{"compound": "BaFe4Sb12", "space_group": "Im-3", "method": "RPBE", "net magnetic moment [μB/atom]": 0.1}
{"compound": "IrAgCu", "space_group": "P3m1", "system": "on the lattice of CoAgCu", "method": "RPBE", "remark": "doubtful", "mean Fermi velocity [10⁵ m/s]": 4.169}
{"compound": "YLiSe2", "space_group": "R-3m", "method": "revTPSS", "mean electron effective mass [m_e]": 0.40}
{"compound": "zinc-blende AlAs", "system": "ε_biax = -1% in the (001) plane", "method": "LAK", "lowest optical phonon at the zone centre (negative if imaginary) [cm⁻¹]": 366.7}